La₄SnSbTe₂ [P2/m]; r2SCAN+rVV10; avg. Bader vol. (La) 24.9 Å³; avg. Bader vol. (Sn) 44.7 Å³; avg. Bader vol. (Sb) 44.4 Å³; avg. Bader vol. (Te) 44.3 Å³
HfCoIn [Cmcm]; r²SCAN; incompressibility 100 GPa
Ba₄UTi₃O₁₂ [I4/mmm]; r2SCAN+U; avg. Bader vol. (Ba) 21.5 Å³; avg. Bader vol. (U) 14.1 Å³; avg. Bader vol. (Ti) 7.4 Å³; avg. Bader vol. (O) 13.0 Å³
Au₅Sb [P4/mmm]; r²SCAN; imaginary dielectric function ε_2 (interband only) at 3 eV 12; imaginary dielectric function ε_2 (interband only) at 5 eV 5.3